Simulation summary

Compound	Case	Theory	Remark	Result
amorphous Ga-Zn-O with Ga:Zn = 1:5	O atom (bonded to 1 Ga and 3 Zn at 1.85 to 2.12 Å), pristine structure from quench run 2	r²SCAN	such values missed their lab check; a learned potential made the glass	¹⁷O C_Q -3.87 MHz; asymmetry parameter η of the electric field gradient tensor 0.30
In-Ga-Zn oxide (amorphous, 3:2:1 metal atomic ratio)	O atom (bonded to 1 In, 2 Ga and 1 Zn; 3.78 Å from the defect) at an O vacancy holding two H (charge 0; as two H on metals; the missing O was bonded to 2 In and 1 Zn; nearest metals In at 2.0 Å, Zn at 2.3 Å, In at 2.4 Å, Ga at 2.8 Å and Ga at 3.4 Å)	HSE06 on r²SCAN geometries	such values missed their lab check; a learned potential made the glass	¹⁷O C_Q 3.57 MHz